| formula | method | TS P···F distance (bond cleavage) [angstrom] | magnitude of the imaginary vibrational wavenumber at the saddle point, slab kept rigid [cm⁻¹] | total net Bader charge of the adsorbed species in the TS geometry [e] | ZPVE correction to the forward barrier height [eV] |
|---|---|---|---|---|---|
| MoSi₂(110) surface step PF₃(a) → PF₂(a) + F(a) (tetragonal phase, Mo/Si-terminated) | rev-vdW-DF2 | 2.05 | 195 | -0.75 | -0.04 |